Calculated properties

| Formula | Space group | Case | Method | Wavenumber of the lowest-lying optical phonon at the Brillouin zone centre (negative if imaginary) [1/cm] |
|---|---|---|---|---|
| NbTiO$_4$ | I$\bar{4}$m2 | +2% uniaxial strain parallel to [001] | PBEsol | 120.2 |
| Zr$_2$GeC | R3m | at the lattice parameters of Ti$_2$GeC | MACE-MPA-0 (machine-learned potential) | 168.4 |